{"compound": "NbNi2", "space_group": "Cmcm", "method": "GGA-PBEsol", "bulk modulus B_0 [GPa]": 217}
{"compound": "Zn2Ga3AlO8", "space_group": "R-3m", "method": "GGA-PBEsol", "bulk modulus B_0 [GPa]": 190}
{"compound": "CaNiCN", "space_group": "P4/nmm", "method": "GGA-PBEsol", "bulk modulus B_0 [GPa]": 158}
{"compound": "PtCuS2", "space_group": "Pmna", "method": "PET-OMAD-S (machine-learned potential)", "bulk modulus B_0 [GPa]": 95}